Calculated properties

Formula & Theory & Remark & Ru-Cl distance (reacting bond in the first reactant) [Å] & Ru-Cl Mayer bond order (reacting bond in the first reactant) & Hirshfeld charge on the Ru in the first reactant [e] \\
\hline
RuCl4 + SiCl2 → Ru(SiCl3)Cl3 (insertion, gas phase) & ωB97X-D3(BJ) & a ground state's spin is unsure & 2.16 & 1.10 & 0.51 \\
exchange reaction RuCl4(g) + SiH2Cl2(g) → RuHCl3(g) + SiHCl3(g) & ωB97X-D3(BJ) & a ground state's spin is unsure & 2.16 & 1.10 & 0.51 \\